Within PBEsol, Cu2GaScS4 in I-42m (on the lattice of Cu2GaAlS4) (remark: doubtful) is found to have a static dielectric constant of 12.
Cs2RbScF6 in Fm-3m (on the lattice of Cs2RbAlF6) was studied in r2SCAN, where its static dielectric constant equals 8.
Within PBEsol, indium monosulfide (InS) in Pnnm (+1% biaxial strain in the (100) plane, other dimensions held) is found to have a static dielectric constant of 19.
Within PBEsol, barium hexafluorostannate (BaSnF6) in R-3m (+1% uniaxial strain along [11-20]) is found to have a static dielectric constant of 11.
Within r2SCAN, pyrochlore lutetium titanate in Fd-3m is found to have a static dielectric constant of 278.
cesium niobate (CsNbO3) in P4mm was studied in PBEsol, where its static dielectric constant equals 30.
In4AlP4As in Imm2 was studied in PBEsol (remark: doubtful), where its static dielectric constant equals 14.
Within r2SCAN, BiTlF6 in R-3 (-1.2% biaxial strain in the (10-10) plane) is found to have a static dielectric constant of 11.
AlGa3TiO8 in Cm was studied in PBEsol, where its static dielectric constant equals 33.
NaYOsH6 in F-43m (at 4 GPa) was studied in PBEsol, where its static dielectric constant equals 11.
10H-zinc sulfide in P63mc (-0.75% biaxial strain in the (11-20) plane) was studied in PBEsol, where its static dielectric constant equals 9. In the lab, unstrained ZnS (cubic, F-43m) shows a static permittivity of 8.37 (single crystal, 298 K).
zinc telluride (ZnTe) (+2.25% shear strain between [001] and [110]) was studied in PBEsol (remark: doubtful), where its static dielectric constant equals 12. When unstrained ZnTe (F-43m) is measured, the static permittivity is 10.1 (300 K).